| Formula | Space group | System | Functional | Result |
|---|---|---|---|---|
| NbCrP | P-62m | (10-10) surface, 5.5 Å film | PBEsol+DMFT | max. long-lived d moment (PM state) 1.414 μ_B; largest unscreened (instantaneous) d-shell local moment 2.453 μ_B; quasiparticle mass enhancement factor m*/m_b 1.843 |
| cubic Fe13Ge3 | Pm-3m | aluminum-on-iron substitution (AlFe) (site 2 of 4), on 1 of 26 sublattice sites | PBEsol+DMFT | max. long-lived d moment (PM state) 2.395 μ_B; largest unscreened (instantaneous) d-shell local moment 2.637 μ_B |